Calculated properties

compound	case	method	C-O distance in the transition state (breaking bond) [Å]	magnitude of the transition state's imaginary frequency (rigid slab) [cm-1]	net Bader charge on the adsorbate in the transition state [e]	zero-point correction to the forward barrier [eV]
reaction CH3OH* → CH3* + OH* on Ru(10-15) precovered with 1.2 dmbd per nm²	1.69 nm² cell, dmbd: 2,3-dimethylbutadiene	rev-vdW-DF2	2.01	573	-0.30	-0.18